DFT results

Q: What does r2SCAN give for the (V(Zn) + Ga(Zn)) complex in monoclinic InGaZnO4 (#10) (cation-ordered structure, total magnetic moment 1 μB for q = 0 and 0 μB for q = -1) (remark: one charge is never the lowest (negative U); such energies were too low in their lab check)?
A: The vertical photoluminescence energy for electron capture at charge 0 is 1.24 eV and the vertical hole photoionization energy of the defect in charge state 0 is 0.55 eV.

Task: estimate the RPBE//rev-vdW-DF2 result for scission of surface-bound Hf(NH3)Br3 into surface-bound HfBr3 and NH3 on the Hf/N termination of HfN(100) (remark: this method puts whole depositions too far uphill).
Answer: reaction energy E_rxn, non-interacting separate adsorbates 0.16 eV

Task: estimate the rev-vdW-DF2 result for the band of the N-C stretch of CH3 bonded to N (one mode per cell) at the reacting site after the step O-HfCl3* + MeNH2 → O-HfCl2(NHMe)* + HCl (earlier: HfCl4 binds at O-H and loses Cl as HCl) on OH-terminated α-cristobalite SiO2(101) with 4.9 single Si-OH groups per nm² (cell area 1.6 nm²) (remark: such values missed their lab check in r2SCAN+rVV10; the product may have lower forms).
Answer: band position (harmonic approximation) 1054 cm⁻¹

Task: estimate the HSE06 result for an interstitial O2 molecule in amorphous In-Zn oxide (In:Zn = 2:1) (at a site beside a void where it rests at charge 0 as a triplet O2 molecule, with O bonded to Zn at 2.45 Å, and O bonded to In at 2.59 Å) (remark: a learned potential made the glass; not checked against measurements, and a related check on crystals missed; one site in one model; includes a lasting rearrangement of the glass).
Answer: (−2/−1) charge transition level below the CBM -0.04 eV